Relaxed structures from a DFT study of a neutral Pb atom on Si's site in clean Si(001)-2×1, strained by +1.5% in its plane

They can include metastable forms and reference structures, such as a clean host or a free molecule. Learned potentials proposed many of the starting structures, and made any amorphous part.

A slab (H32PbSi223), relaxed in r2SCAN+rVV10 with the first 64 atoms held:
256
Lattice="15.6054 0 0 0 15.6054 0 0 0 30" pbc="T T F"
H 1.144 1.951 6
H 2.758 1.951 6
H 5.045 1.951 6
H 6.659 1.951 6
H 8.946 1.951 6
H 10.56 1.951 6
H 12.848 1.951 6
H 14.462 1.951 6
H 1.144 5.852 6
H 2.758 5.852 6
H 5.045 5.852 6
H 6.659 5.852 6
H 8.946 5.852 6
H 10.56 5.852 6
H 12.848 5.852 6
H 14.462 5.852 6
H 1.144 9.753 6
H 2.758 9.753 6
H 5.045 9.753 6
H 6.659 9.753 6
H 8.946 9.753 6
H 10.56 9.753 6
H 12.848 9.753 6
H 14.462 9.753 6
H 1.144 13.655 6
H 2.758 13.655 6
H 5.045 13.655 6
H 6.659 13.655 6
H 8.946 13.655 6
H 10.56 13.655 6
H 12.848 13.655 6
H 14.462 13.655 6
Si 0 1.951 6.955
Si 3.901 1.951 6.955
Si 7.803 1.951 6.955
Si 11.704 1.951 6.955
Si 0 5.852 6.955
Si 3.901 5.852 6.955
Si 7.803 5.852 6.955
Si 11.704 5.852 6.955
Si 0 9.753 6.955
Si 3.901 9.753 6.955
Si 7.803 9.753 6.955
Si 11.704 9.753 6.955
Si 0 13.655 6.955
Si 3.901 13.655 6.955
Si 7.803 13.655 6.955
Si 11.704 13.655 6.955
Si 0 0 8.3
Si 3.901 0 8.3
Si 7.803 0 8.3
Si 11.704 0 8.3
Si 0 3.901 8.3
Si 3.901 3.901 8.3
Si 7.803 3.901 8.3
Si 11.704 3.901 8.3
Si 0 7.803 8.3
Si 3.901 7.803 8.3
Si 7.803 7.803 8.3
Si 11.704 7.803 8.3
Si 0 11.704 8.3
Si 3.901 11.704 8.3
Si 7.803 11.704 8.3
Si 11.704 11.704 8.3
Si 1.951 0 9.64
Si 5.852 0 9.646
Si 9.754 0 9.639
Si 13.655 0 9.647
Si 1.951 3.901 9.639
Si 5.852 3.902 9.646
Si 9.753 3.902 9.639
Si 13.654 3.902 9.646
Si 1.951 7.803 9.638
Si 5.852 7.803 9.646
Si 9.754 7.803 9.638
Si 13.654 7.803 9.646
Si 1.951 11.704 9.639
Si 5.852 11.704 9.646
Si 9.753 11.704 9.639
Si 13.654 11.704 9.646
Si 1.951 1.951 10.98
Si 5.853 1.951 10.992
Si 9.753 1.951 10.978
Si 13.654 1.951 10.992
Si 1.951 5.853 10.979
Si 5.853 5.852 10.992
Si 9.753 5.852 10.978
Si 13.654 5.853 10.993
Si 1.951 9.753 10.979
Si 5.853 9.753 10.992
Si 9.753 9.753 10.978
Si 13.654 9.753 10.992
Si 1.951 13.655 10.98
Si 5.853 13.654 10.992
Si 9.753 13.654 10.978
Si 13.654 13.654 10.992
Si 0.007 1.952 12.329
Si 3.896 1.952 12.329
Si 7.811 1.951 12.329
Si 11.695 1.952 12.329
Si 0.008 5.853 12.328
Si 3.894 5.853 12.329
Si 7.811 5.853 12.329
Si 11.695 5.853 12.329
Si 0.008 9.751 12.328
Si 3.894 9.753 12.329
Si 7.811 9.752 12.329
Si 11.695 9.753 12.329
Si 0.007 13.653 12.329
Si 3.895 13.654 12.33
Si 7.811 13.654 12.329
Si 11.695 13.654 12.329
Si 0.005 -0.001 13.671
Si 3.891 0 13.672
Si 7.812 0 13.672
Si 11.687 0 13.671
Si 0.015 3.904 13.672
Si 3.895 3.903 13.673
Si 7.82 3.902 13.672
Si 11.694 3.903 13.674
Si 0.007 7.802 13.674
Si 3.887 7.803 13.673
Si 7.812 7.802 13.675
Si 11.686 7.803 13.673
Si 0.015 11.701 13.672
Si 3.895 11.703 13.673
Si 7.82 11.702 13.672
Si 11.694 11.703 13.674
Si 1.947 0 15.033
Si 5.852 0 14.994
Si 9.749 0 15.043
Si 13.646 0 14.989
Si 1.955 3.904 15.04
Si 5.86 3.904 14.99
Si 9.757 3.904 15.045
Si 13.659 3.905 14.99
Si 1.947 7.803 15.042
Si 5.848 7.803 14.992
Si 9.748 7.803 15.047
Si 13.647 7.803 14.991
Si 1.955 11.701 15.04
Si 5.86 11.701 14.99
Si 9.757 11.702 15.045
Si 13.659 11.7 14.99
Si 5.857 1.955 16.324
Si 13.653 1.954 16.319
Si 5.855 5.853 16.326
Si 13.65 5.854 16.326
Si 5.855 9.752 16.327
Si 13.65 9.751 16.326
Si 5.857 13.651 16.323
Si 13.653 13.652 16.318
Si 1.949 1.949 16.387
Si 9.753 1.952 16.398
Si 1.951 5.854 16.398
Si 9.753 5.853 16.404
Si 1.951 9.752 16.398
Si 9.753 9.752 16.404
Si 1.95 13.656 16.387
Si 9.753 13.654 16.398
Si 3.938 1.949 17.691
Si 15.567 1.949 17.694
Si 7.767 1.957 17.71
Si 11.743 1.955 17.702
Si 3.943 5.853 17.705
Si 7.763 5.856 17.714
Si 11.741 5.854 17.713
Si 15.565 5.854 17.701
Si 11.741 9.75 17.713
Si 3.943 9.752 17.705
Si 7.763 9.75 17.714
Si 15.565 9.752 17.701
Si 7.767 13.649 17.71
Si 11.743 13.649 17.702
Si 3.939 13.655 17.691
Si 15.567 13.657 17.694
Si 3.981 0 19.031
Si 7.77 0 19.045
Si 11.793 0 19.033
Si 15.573 0 19.04
Si 3.928 3.895 19.038
Si 15.524 3.898 19.033
Si 15.571 7.803 19.048
Si 3.928 11.71 19.039
Si 15.524 11.708 19.033
Si 7.728 3.909 19.061
Si 11.735 3.903 19.056
Si 3.989 7.802 19.052
Si 7.772 7.803 19.066
Si 11.778 7.802 19.063
Si 7.729 11.697 19.061
Si 11.735 11.702 19.056
Si 9.793 0 20.246
Si 1.985 0 20.255
Si 1.914 3.899 20.258
Si 9.728 3.914 20.296
Si 1.984 7.803 20.262
Si 9.78 7.803 20.299
Si 1.914 11.706 20.258
Si 9.728 11.692 20.296
Si 5.873 0 20.497
Si 13.687 0 20.501
Si 5.811 3.891 20.5
Si 13.634 3.895 20.5
Si 5.884 7.803 20.528
Si 13.685 7.803 20.514
Si 5.812 11.713 20.501
Si 13.634 11.71 20.5
Si 1.949 1.949 21.571
Si 9.765 1.939 21.572
Si 1.946 5.85 21.573
Si 9.752 5.86 21.635
Si 9.752 9.745 21.635
Si 1.946 9.756 21.573
Si 1.949 13.657 21.572
Si 9.765 13.666 21.572
Si 5.842 1.942 21.893
Si 13.657 1.947 21.893
Si 5.829 5.832 21.899
Si 13.657 5.839 21.89
Si 5.83 9.773 21.899
Si 13.657 9.767 21.889
Si 5.843 13.664 21.893
Si 13.657 13.658 21.894
Si 3.774 1.845 23.113
Si 11.59 1.846 23.11
Si 0.12 2.049 23.109
Si 7.921 2.003 23.093
Si 7.883 5.604 23.095
Si 0.116 5.745 23.108
Si 3.766 5.949 23.116
Si 3.766 9.658 23.116
Si 0.116 9.859 23.108
Si 7.884 9.998 23.096
Si 0.119 13.554 23.11
Si 7.921 13.6 23.093
Si 3.774 13.762 23.114
Si 11.591 13.761 23.11
Si 11.625 5.981 23.157
Si 11.625 9.626 23.156
Si 1 -0.001 23.841
Si 8.827 -0.001 23.826
Si 2.889 3.896 23.843
Si 10.725 3.911 23.82
Si 0.986 7.802 23.836
Si 2.89 11.712 23.843
Si 10.724 11.696 23.82
Pb 8.794 7.801 24.278
Si 3.225 0.001 24.533
Si 11.053 0.001 24.549
Si 8.496 3.818 24.493
Si 0.664 3.897 24.525
Si 3.212 7.804 24.521
Si 0.665 11.706 24.525
Si 8.496 11.786 24.493
Si 11.485 7.804 24.725

A slab (H32PbSi223), relaxed in r2SCAN+rVV10 with the first 64 atoms held:
256
Lattice="15.6054 0 0 0 15.6054 0 0 0 30" pbc="T T F"
H 1.144 1.951 6
H 2.758 1.951 6
H 5.045 1.951 6
H 6.659 1.951 6
H 8.946 1.951 6
H 10.56 1.951 6
H 12.848 1.951 6
H 14.462 1.951 6
H 1.144 5.852 6
H 2.758 5.852 6
H 5.045 5.852 6
H 6.659 5.852 6
H 8.946 5.852 6
H 10.56 5.852 6
H 12.848 5.852 6
H 14.462 5.852 6
H 1.144 9.753 6
H 2.758 9.753 6
H 5.045 9.753 6
H 6.659 9.753 6
H 8.946 9.753 6
H 10.56 9.753 6
H 12.848 9.753 6
H 14.462 9.753 6
H 1.144 13.655 6
H 2.758 13.655 6
H 5.045 13.655 6
H 6.659 13.655 6
H 8.946 13.655 6
H 10.56 13.655 6
H 12.848 13.655 6
H 14.462 13.655 6
Si 0 1.951 6.955
Si 3.901 1.951 6.955
Si 7.803 1.951 6.955
Si 11.704 1.951 6.955
Si 0 5.852 6.955
Si 3.901 5.852 6.955
Si 7.803 5.852 6.955
Si 11.704 5.852 6.955
Si 0 9.753 6.955
Si 3.901 9.753 6.955
Si 7.803 9.753 6.955
Si 11.704 9.753 6.955
Si 0 13.655 6.955
Si 3.901 13.655 6.955
Si 7.803 13.655 6.955
Si 11.704 13.655 6.955
Si 0 0 8.3
Si 3.901 0 8.3
Si 7.803 0 8.3
Si 11.704 0 8.3
Si 0 3.901 8.3
Si 3.901 3.901 8.3
Si 7.803 3.901 8.3
Si 11.704 3.901 8.3
Si 0 7.803 8.3
Si 3.901 7.803 8.3
Si 7.803 7.803 8.3
Si 11.704 7.803 8.3
Si 0 11.704 8.3
Si 3.901 11.704 8.3
Si 7.803 11.704 8.3
Si 11.704 11.704 8.3
Si 1.95 0 9.639
Si 5.852 0 9.646
Si 9.753 0 9.638
Si 13.654 0 9.646
Si 1.951 3.901 9.64
Si 5.852 3.902 9.646
Si 9.754 3.901 9.638
Si 13.654 3.902 9.646
Si 1.95 7.803 9.639
Si 5.852 7.803 9.646
Si 9.753 7.803 9.638
Si 13.654 7.803 9.646
Si 1.951 11.704 9.64
Si 5.852 11.704 9.646
Si 9.754 11.704 9.638
Si 13.654 11.704 9.646
Si 1.951 1.95 10.981
Si 5.853 1.951 10.992
Si 9.753 1.951 10.978
Si 13.653 1.951 10.992
Si 1.951 5.852 10.98
Si 5.853 5.852 10.992
Si 9.753 5.852 10.978
Si 13.654 5.852 10.992
Si 1.951 9.753 10.98
Si 5.853 9.753 10.992
Si 9.753 9.753 10.978
Si 13.654 9.753 10.993
Si 1.951 13.656 10.981
Si 5.853 13.655 10.992
Si 9.753 13.655 10.978
Si 13.653 13.654 10.992
Si 0.006 1.951 12.329
Si 3.896 1.95 12.329
Si 7.812 1.951 12.329
Si 11.695 1.951 12.329
Si 0.007 5.852 12.329
Si 3.895 5.853 12.329
Si 7.812 5.852 12.329
Si 11.695 5.853 12.329
Si 0.007 9.753 12.329
Si 3.894 9.753 12.329
Si 7.812 9.753 12.329
Si 11.695 9.753 12.329
Si 0.006 13.654 12.329
Si 3.896 13.656 12.329
Si 7.812 13.654 12.329
Si 11.695 13.655 12.329
Si 0.009 0 13.672
Si 3.899 0 13.675
Si 7.82 0 13.671
Si 11.693 0 13.674
Si 0.007 3.901 13.673
Si 3.888 3.902 13.671
Si 7.812 3.901 13.673
Si 11.686 3.902 13.672
Si 0.015 7.802 13.672
Si 3.896 7.803 13.674
Si 7.82 7.802 13.673
Si 11.695 7.803 13.674
Si 0.007 11.703 13.673
Si 3.888 11.704 13.671
Si 7.812 11.703 13.673
Si 11.686 11.704 13.672
Si 1.953 0 15.032
Si 5.865 0 14.995
Si 9.756 0 15.045
Si 13.653 0 14.995
Si 1.948 3.901 15.039
Si 5.848 3.903 14.99
Si 9.749 3.902 15.045
Si 13.646 3.902 14.989
Si 1.955 7.803 15.04
Si 5.861 7.803 14.992
Si 9.757 7.803 15.046
Si 13.659 7.803 14.991
Si 1.948 11.704 15.039
Si 5.849 11.703 14.99
Si 9.749 11.703 15.045
Si 13.646 11.704 14.989
Si 5.858 1.954 16.325
Si 13.647 1.954 16.326
Si 5.857 5.852 16.325
Si 13.652 5.851 16.323
Si 5.857 9.754 16.325
Si 13.652 9.754 16.322
Si 5.858 13.651 16.326
Si 13.647 13.652 16.326
Si 1.949 1.946 16.387
Si 9.752 1.951 16.4
Si 1.954 5.851 16.394
Si 9.753 5.852 16.402
Si 1.954 9.754 16.394
Si 9.753 9.753 16.402
Si 1.949 13.659 16.387
Si 9.752 13.654 16.4
Si 3.937 1.944 17.692
Si 15.566 1.948 17.694
Si 7.768 1.96 17.714
Si 11.736 1.955 17.713
Si 15.568 5.849 17.696
Si 3.944 5.852 17.701
Si 7.765 5.853 17.713
Si 11.743 5.854 17.709
Si 3.944 9.752 17.701
Si 7.765 9.754 17.713
Si 11.743 9.751 17.709
Si 15.568 9.757 17.696
Si 7.768 13.646 17.714
Si 3.937 13.66 17.692
Si 11.736 13.65 17.713
Si 15.566 13.657 17.694
Si 3.93 0 19.043
Si 7.714 0 19.043
Si 15.52 0 19.037
Si 3.981 3.891 19.029
Si 15.577 3.895 19.037
Si 3.942 7.802 19.049
Si 15.529 7.803 19.03
Si 3.981 11.713 19.029
Si 15.577 11.71 19.037
Si 11.732 0 19.052
Si 7.779 3.91 19.071
Si 11.777 3.908 19.059
Si 7.723 7.803 19.056
Si 11.737 7.803 19.055
Si 7.779 11.696 19.071
Si 11.777 11.697 19.059
Si 1.912 0 20.259
Si 9.711 0.001 20.26
Si 1.986 3.897 20.254
Si 9.791 3.934 20.316
Si 1.92 7.803 20.254
Si 9.724 7.804 20.28
Si 1.986 11.708 20.255
Si 9.791 11.673 20.315
Si 5.816 0 20.507
Si 13.626 -0.001 20.506
Si 5.866 3.891 20.497
Si 13.692 3.891 20.497
Si 5.825 7.802 20.521
Si 13.64 7.802 20.496
Si 5.866 11.715 20.497
Si 13.692 11.714 20.497
Si 1.95 1.95 21.574
Si 9.746 1.949 21.589
Si 1.952 5.85 21.564
Si 9.739 5.897 21.644
Si 9.739 9.71 21.644
Si 1.952 9.755 21.565
Si 1.95 13.655 21.573
Si 9.747 13.658 21.588
Si 5.849 1.946 21.901
Si 13.657 1.947 21.899
Si 5.839 5.828 21.886
Si 13.679 5.844 21.871
Si 5.84 9.777 21.886
Si 13.679 9.761 21.871
Si 5.849 13.659 21.901
Si 13.657 13.658 21.898
Si 0.121 1.845 23.114
Si 7.912 1.816 23.13
Si 11.588 2.044 23.118
Si 3.777 2.05 23.114
Si 3.775 5.744 23.104
Si 11.639 5.775 23.115
Si 0.128 5.949 23.101
Si 7.87 5.884 23.139
Si 0.128 9.654 23.101
Si 7.87 9.718 23.141
Si 11.639 9.831 23.114
Si 3.776 9.861 23.105
Si 3.777 13.556 23.114
Si 11.588 13.562 23.118
Si 0.121 13.758 23.114
Si 7.913 13.787 23.128
Si 2.896 0 23.844
Si 1 3.897 23.839
Si 8.792 3.863 23.792
Si 2.901 7.803 23.828
Si 1 11.706 23.84
Si 8.792 11.739 23.792
Si 10.702 0 23.862
Si 10.912 7.803 23.992
Si 0.67 -0.001 24.529
Si 3.225 3.901 24.524
Si 11.018 3.91 24.496
Si 0.675 7.801 24.509
Si 3.225 11.705 24.524
Si 11.018 11.695 24.495
Si 8.47 15.604 24.564
Pb 8.346 7.801 25.102

A slab (H32PbSi223), relaxed in r2SCAN+rVV10 with the first 64 atoms held:
256
Lattice="15.6054 0 0 0 15.6054 0 0 0 30" pbc="T T F"
H 1.144 1.951 6
H 2.758 1.951 6
H 5.045 1.951 6
H 6.659 1.951 6
H 8.946 1.951 6
H 10.56 1.951 6
H 12.848 1.951 6
H 14.462 1.951 6
H 1.144 5.852 6
H 2.758 5.852 6
H 5.045 5.852 6
H 6.659 5.852 6
H 8.946 5.852 6
H 10.56 5.852 6
H 12.848 5.852 6
H 14.462 5.852 6
H 1.144 9.753 6
H 2.758 9.753 6
H 5.045 9.753 6
H 6.659 9.753 6
H 8.946 9.753 6
H 10.56 9.753 6
H 12.848 9.753 6
H 14.462 9.753 6
H 1.144 13.655 6
H 2.758 13.655 6
H 5.045 13.655 6
H 6.659 13.655 6
H 8.946 13.655 6
H 10.56 13.655 6
H 12.848 13.655 6
H 14.462 13.655 6
Si 0 1.951 6.955
Si 3.901 1.951 6.955
Si 7.803 1.951 6.955
Si 11.704 1.951 6.955
Si 0 5.852 6.955
Si 3.901 5.852 6.955
Si 7.803 5.852 6.955
Si 11.704 5.852 6.955
Si 0 9.753 6.955
Si 3.901 9.753 6.955
Si 7.803 9.753 6.955
Si 11.704 9.753 6.955
Si 0 13.655 6.955
Si 3.901 13.655 6.955
Si 7.803 13.655 6.955
Si 11.704 13.655 6.955
Si 0 0 8.3
Si 3.901 0 8.3
Si 7.803 0 8.3
Si 11.704 0 8.3
Si 0 3.901 8.3
Si 3.901 3.901 8.3
Si 7.803 3.901 8.3
Si 11.704 3.901 8.3
Si 0 7.803 8.3
Si 3.901 7.803 8.3
Si 7.803 7.803 8.3
Si 11.704 7.803 8.3
Si 0 11.704 8.3
Si 3.901 11.704 8.3
Si 7.803 11.704 8.3
Si 11.704 11.704 8.3
Si 1.951 0 9.639
Si 5.852 0 9.646
Si 9.753 0 9.639
Si 13.654 0 9.646
Si 1.951 3.901 9.639
Si 5.852 3.902 9.646
Si 9.754 3.901 9.639
Si 13.655 3.901 9.647
Si 1.951 7.802 9.639
Si 5.852 7.803 9.646
Si 9.753 7.803 9.638
Si 13.654 7.803 9.646
Si 1.951 11.704 9.639
Si 5.852 11.704 9.646
Si 9.753 11.704 9.638
Si 13.654 11.704 9.646
Si 1.951 1.951 10.979
Si 5.853 1.951 10.992
Si 9.753 1.951 10.979
Si 13.654 1.951 10.993
Si 1.951 5.852 10.979
Si 5.853 5.852 10.992
Si 9.753 5.852 10.978
Si 13.654 5.852 10.993
Si 1.952 9.753 10.978
Si 5.853 9.753 10.992
Si 9.753 9.753 10.978
Si 13.654 9.753 10.993
Si 1.952 13.654 10.98
Si 5.853 13.655 10.992
Si 9.752 13.655 10.978
Si 13.652 13.655 10.992
Si 0.009 1.951 12.329
Si 3.895 1.951 12.329
Si 7.811 1.951 12.33
Si 11.694 1.951 12.33
Si 0.008 5.852 12.329
Si 3.894 5.853 12.329
Si 7.811 5.852 12.33
Si 11.694 5.853 12.329
Si 0.009 9.753 12.328
Si 3.895 9.753 12.328
Si 7.811 9.753 12.329
Si 11.694 9.753 12.329
Si 0.006 13.654 12.327
Si 3.896 13.655 12.331
Si 7.811 13.654 12.33
Si 11.693 13.655 12.329
Si 0.016 -0.001 13.67
Si 3.897 0.002 13.674
Si 7.819 0 13.673
Si 11.693 0 13.674
Si 0.008 3.901 13.673
Si 3.887 3.902 13.672
Si 7.811 3.902 13.675
Si 11.685 3.902 13.673
Si 0.016 7.803 13.671
Si 3.895 7.803 13.674
Si 7.819 7.802 13.673
Si 11.693 7.803 13.674
Si 0.007 11.704 13.671
Si 3.89 11.703 13.672
Si 7.811 11.703 13.674
Si 11.685 11.704 13.672
Si 1.956 0 15.039
Si 5.862 0.002 14.994
Si 9.755 0 15.046
Si 1.948 3.903 15.04
Si 5.847 3.902 14.992
Si 9.748 3.902 15.046
Si 13.647 3.901 14.988
Si 1.956 7.805 15.041
Si 5.86 7.803 14.992
Si 9.756 7.802 15.047
Si 13.659 7.802 14.988
Si 1.948 11.708 15.036
Si 5.85 11.702 14.994
Si 9.747 11.701 15.046
Si 13.647 11.7 14.986
Si 13.659 15.603 14.986
Si 13.649 1.948 16.317
Si 5.856 1.954 16.327
Si 5.854 5.853 16.325
Si 13.652 5.852 16.32
Si 5.857 9.751 16.329
Si 13.647 9.751 16.322
Si 5.857 13.654 16.325
Si 13.66 13.65 16.315
Si 1.948 1.951 16.392
Si 9.751 1.952 16.403
Si 1.951 5.855 16.395
Si 9.751 5.852 16.403
Si 1.947 9.76 16.39
Si 9.75 9.751 16.405
Si 1.961 13.656 16.394
Si 9.752 13.653 16.399
Si 3.937 1.949 17.696
Si 11.743 1.947 17.705
Si 7.764 1.959 17.718
Si 15.56 1.951 17.694
Si 11.743 5.85 17.706
Si 3.941 5.86 17.703
Si 7.761 5.851 17.713
Si 15.564 5.853 17.697
Si 7.764 9.746 17.722
Si 11.739 9.743 17.712
Si 3.936 9.768 17.694
Si 15.561 9.759 17.694
Si 11.749 13.648 17.693
Si 3.95 13.661 17.709
Si 7.765 13.652 17.712
Si 15.575 13.654 17.691
Si 3.972 3.9 19.032
Si 11.782 3.9 19.048
Si 15.561 3.9 19.039
Si 3.918 7.823 19.036
Si 15.512 7.808 19.031
Si 11.791 11.702 19.04
Si 15.583 11.709 19.039
Si 11.746 15.593 19.038
Si 15.533 15.603 19.03
Si 3.943 0.008 19.055
Si 7.725 0.001 19.051
Si 7.774 3.91 19.071
Si 7.721 7.791 19.069
Si 11.721 7.791 19.064
Si 3.996 11.709 19.051
Si 7.775 11.7 19.062
Si 1.921 0.006 20.261
Si 1.97 3.901 20.252
Si 9.796 3.891 20.291
Si 9.715 7.741 20.31
Si 1.902 7.818 20.254
Si 1.992 11.709 20.262
Si 9.797 11.678 20.271
Si 9.734 15.576 20.255
Si 5.832 0.015 20.523
Si 5.861 3.894 20.503
Si 13.679 3.906 20.512
Si 5.797 7.833 20.504
Si 13.624 7.8 20.505
Si 5.89 11.708 20.53
Si 13.695 11.713 20.495
Si 13.641 15.598 20.49
Si 1.879 5.858 21.548
Si 9.78 1.915 21.563
Si 1.956 1.957 21.577
Si 9.77 9.719 21.578
Si 1.954 9.761 21.581
Si 9.766 13.632 21.587
Si 1.958 13.661 21.575
Si 9.775 5.798 21.663
Si 5.653 5.862 21.826
Si 13.673 1.937 21.875
Si 5.868 1.968 21.925
Si 13.64 5.859 21.912
Si 5.868 9.762 21.938
Si 13.67 9.762 21.875
Si 5.86 13.669 21.914
Si 13.668 13.658 21.89
Si 0.122 1.847 23.108
Si 7.975 1.868 23.098
Si 11.622 2.031 23.095
Si 3.782 2.069 23.123
Si 3.664 5.754 23.09
Si 0.091 5.958 23.111
Si 0.117 9.663 23.111
Si 7.974 9.754 23.132
Si 3.78 9.865 23.133
Si 11.618 9.851 23.092
Si 3.783 13.567 23.119
Si 11.607 13.551 23.116
Si 0.129 13.761 23.11
Si 7.928 13.823 23.137
Si 11.607 5.745 23.172
Pb 7.697 6.086 23.514
Si 2.9 0.014 23.843
Si 0.978 3.904 23.842
Si 2.855 7.826 23.843
Si 1 11.71 23.846
Si 8.848 11.806 23.808
Si 10.728 15.601 23.84
Si 10.762 7.832 23.899
Si 8.922 3.838 23.962
Si 0.675 0.004 24.525
Si 8.502 0.043 24.545
Si 3.201 3.914 24.535
Si 0.633 7.811 24.524
Si 3.224 11.719 24.533
Si 11.068 11.701 24.529
Si 11.171 3.847 24.578
Si 8.637 8.194 24.847
